Formula, Space group, Functional, Remark, Mixing energy relative to InGaAlBAs4 and InGaAlBN4 in the I-4 structure [meV/atom]
InGaAlBAs2N2, P1, optB88-vdW, doubtful: it includes the strain energy of another functional's geometry, 135.2